Zn$_3$CoO$_4$ (Pmc2$_1$) by r2SCAN+U => volume 11.8 Å³/atom
Fe$_2$PdS$_4$ (Cm) by r2SCAN+rVV10 => volume 16.2 Å³/atom